DFT results

We ran rev-vdW-DF2 on Sn2Ge2Se3Te (space group Pm) and found that its a is 4.638 Å, its unit-cell parameter b is 4.086 Å, its c-axis length is 11.30 Å, its D_calc is 5.793 g/cm^3, its nearest-neighbor distance averaged over all atoms is 2.716 Å and its β angle of the conventional unit cell is 90.34 degrees.
When monoclinic CoPt2MnB2 (space group Cm, #8) (+2.4% biaxial strain parallel to (001)) is calculated with PBEsol, the a is 7.680 Å, the unit-cell parameter b is 4.622 Å, the c-axis length is 5.283 Å, the D_calc is 13.47 g/cm^3, the nearest-neighbor distance averaged over all atoms is 2.144 Å and the min. B–1NN distance is 1.948 Å.
When trigonal Ge4Si3C (space group P3m1, #156) is calculated with r2SCAN, the a is 3.748 Å, the c-axis length is 12.42 Å, the D_calc is 4.252 g/cm^3 and the nearest-neighbor distance averaged over all atoms is 2.242 Å.
When monoclinic Mo2WHfN4 (space group P2/m, #10) (2 GPa) is calculated with PBE, the a is 4.985 Å, the unit-cell parameter b is 2.915 Å, the c-axis length is 5.771 Å, the D_calc is 12.09 g/cm^3, the nearest-neighbor distance averaged over all atoms is 2.193 Å and the min. N–1NN distance is 2.178 Å.
When hexagonal MoTaSe4 (space group P-6m2, #187) is calculated with rev-vdW-DF2, the a is 3.378 Å, the c-axis length is 12.94 Å, the D_calc is 7.701 g/cm^3 and the nearest-neighbor distance averaged over all atoms is 2.573 Å.
We ran PBE on trigonal SnCoLi2 (space group P-3m1, #164) and found that its a is 4.284 Å and its c-axis length is 16.73 Å.
We ran PBE+U on hexagonal ZnNi2Cs3F9 (space group P63/mmc, #194) and found that its a is 6.147 Å and its c-axis length is 14.79 Å.
We ran PBE on VMn5P4 (space group Cmc21) and found that its a is 3.386 Å, its unit-cell parameter b is 12.41 Å and its c-axis length is 11.73 Å.